| compound | space group | system | theory | remark | defect formation enthalpy ΔH$_f$ [eV] |
|---|---|---|---|---|---|
| NbRuO$_4$ | R-3m | neutral niobium antisite on the ruthenium site, supercell size: 24 atoms, reference: pure elements | PET-MAD-S 1.6 (machine-learned potential) | - | -4.57 |
| Ti2ZnGa | P4/mmm | neutral Ga-on-Zn antisite, 32-atom cell, from the pure elements | DFT-LDA | doubtful: it includes the strain energy of another functional's geometry | -0.61 |
| RhAgGeS$_4$ | Imma | neutral germanium vacancy, supercell size: 28 atoms, reference: pure elements | AM05 | doubtful: it includes the strain energy of another functional's geometry | 4.21 |
| Ga$_7$Te$_{10}$ | R32 | neutral tellurium vacancy (site 1 of 5), supercell size: 34 atoms, chemical potential limit: Ga-rich | PBEsol+D3 | doubtful: it includes the strain energy of another functional's geometry | 2.36 |
| ZrHfSbAs | P-3m1 | neutral hafnium antisite on the antimony site, supercell size: 32 atoms, reference: pure elements | HSE06 hybrid DFT | doubtful: it includes the strain energy of another functional's geometry | 5.33 |
| MgCd2Se2Te | P3m1 | neutral H interstitial, 24-atom cell, from the pure elements | DFT-LDA | doubtful: it includes the strain energy of another functional's geometry | 1.37 |
| alpha-NbO$_2$ | - | neutral oxygen vacancy (site 4 of 4), supercell size: 48 atoms, chemical potential limit: O-rich | r2SCAN meta-GGA | - | 6.13 |
| Ga$_4$In$_2$P$_3$As$_3$ | P-4m2 | neutral phosphorus interstitial, supercell size: 24 atoms, reference: pure elements | mBEEF | doubtful: it includes the strain energy of another functional's geometry | 3.20 |
| FeNb$_4$Ta$_3$ | P4/mmm | neutral niobium vacancy (8-fold site), supercell size: 32 atoms, reference: pure elements | PET-OMat-S (machine-learned potential) | - | 2.95 |
| Mo$_{13}$W$_3$ | Amm2 | neutral molybdenum vacancy (site 3 of 7), supercell size: 32 atoms, chemical potential limit: Mo-rich | HSE06 hybrid DFT | doubtful: it includes the strain energy of another functional's geometry | 3.88 |
| Ga$_3$InN$_4$ | Pmm2 | neutral gallium antisite on the indium site, supercell size: 32 atoms, reference: pure elements | HSE06 hybrid DFT | doubtful: it includes the strain energy of another functional's geometry | -1.34 |
| CuPd$_5$Se$_8$ | I-4m2 | neutral palladium vacancy (4-fold site), supercell size: 28 atoms, reference: pure elements | HSE06 hybrid DFT | doubtful: it includes the strain energy of another functional's geometry | 0.68 |
| TaPt12Al3 | P4/mmm | neutral Al vacancy (site 2 of 2), 32-atom cell, from the pure elements | DFT (PBEsol) | - | 3.65 |
| GaNbZr | P4/nmm | neutral gallium antisite on the zirconium site, supercell size: 24 atoms, reference: pure elements | vdW-DF3-opt2 | doubtful: it includes the strain energy of another functional's geometry | 1.91 |
| MgAuIn | P-62m | neutral H interstitial, 27-atom cell, from the pure elements | r2SCAN meta-GGA | - | 0.66 |
| Ga$_3$RhSr | I4mm | neutral rhodium vacancy, supercell size: 25 atoms, reference: pure elements | r2SCAN+D3(BJ)-ATM | - | 1.77 |
| SrLaAuSTe2 | Cmcm | neutral S vacancy, 36-atom cell, from the pure elements | r2SCAN+D3(BJ)-ATM | - | 2.64 |
| Al$_5$Co$_6$Nb | Cmmm | neutral cobalt vacancy (next to 6 Al, 6 Co and 2 Nb), supercell size: 36 atoms, reference: pure elements | r2SCAN meta-GGA | doubtful: it includes the strain energy of another functional's geometry | 1.37 |
| Ti2Ir2In | P4/mbm | neutral In-on-Ti antisite, 30-atom cell, from the pure elements | TM | doubtful: it includes the strain energy of another functional's geometry | 1.54 |
| Pt$_5$S$_5$Se$_3$Te$_2$ | P3m1 | neutral tellurium vacancy (site 2 of 2), supercell size: 45 atoms, reference: pure elements | SCAN+rVV10 | doubtful: it includes the strain energy of another functional's geometry | 1.73 |
| ScPdP | P31m | neutral P vacancy (next to 6 Pd and 3 Sc), 27-atom cell, from the pure elements | r2SCAN meta-GGA | - | 2.05 |
| AlZnCuNi | P4mm | neutral copper antisite on the zinc site, supercell size: 32 atoms, reference: pure elements | HSE06 hybrid DFT | doubtful: it includes the strain energy of another functional's geometry | 0.29 |
| CaAu6Si2 | P4/mmm | neutral Si-on-Au antisite (8-fold site), 36-atom cell, from the pure elements | MS1 | doubtful: it includes the strain energy of another functional's geometry | 0.86 |
| NbSeO$_5$ | P1 | neutral oxygen vacancy (site 5 of 10), supercell size: 28 atoms, reference: pure elements | optB88-vdW | doubtful: it includes the strain energy of another functional's geometry | 0.35 |
| ScAl5N6 | P3m1 | neutral Al vacancy (site 4 of 5), 48-atom cell, from the pure elements | r2SCAN meta-GGA | - | 9.07 |
| MgGeP$_2$O$_8$ | C2/m | neutral interstitial hydrogen atom, supercell size: 48 atoms, reference: pure elements | r2SCAN+D3(BJ) | - | 2.10 |
| Ga$_7$P$_2$AsSb$_4$ | R3m | neutral phosphorus vacancy (site 2 of 2), supercell size: 42 atoms, reference: pure elements | r2SCAN meta-GGA | - | 2.53 |
| FeNb$_2$B$_2$ | P4/mbm | neutral iron vacancy, supercell size: 30 atoms, reference: pure elements | HSE06 hybrid DFT | doubtful: it includes the strain energy of another functional's geometry | 2.23 |
| Ti10Ga3As3 | P-62m | neutral Ga-on-Ti antisite (next to 3 As, 3 Ga and 2 Ti), 48-atom cell, from the pure elements | PET-OMat-S (machine-learned potential) | - | 1.45 |
| SnSTe | I4$_1$md | neutral tellurium antisite on the tin site, supercell size: 24 atoms, reference: pure elements | r2SCAN meta-GGA | - | 0.83 |
| ZrWO4 | I41/amd | neutral Zr interstitial, 24-atom cell, from the pure elements | HSE06 hybrid DFT | doubtful: it includes the strain energy of another functional's geometry | -0.33 |
| BiInTi$_6$ | Amm2 | neutral titanium vacancy (site 3 of 4), supercell size: 32 atoms, reference: pure elements | DFT (PBEsol) | - | 1.40 |